GaSc2P in No. 63, (001) biaxial strain, ε = -0.5%
functional: optPBE-vdW
density of states within about 0.2 eV of the Fermi level: 0.558 states/eV per atom
energy relative to the unstrained cell: 0.399 meV/atom
mean in-plane stress, positive in tension: -0.702 GPa